Calculated properties

compound, symmetry, functional, result
Ti4NbFe, C2/m, r2SCAN meta-GGA, saturation magnetisation μ_0M_s 0.086 T; spin polarisation P(EF) 15 %
ErPaN₂Se, I4mm, r2SCAN meta-GGA, electric field gradient Vzz at Pa 51.4 ×10²¹ V/m²; EFG asymmetry parameter η at the Pa site 0.00; electric field gradient Vzz at N 1.17 ×10²¹ V/m²; EFG asymmetry parameter η at the N site 0.60; magnitude of CQ(N) 0.580 MHz; highest ν_NQR(N) 0.522 MHz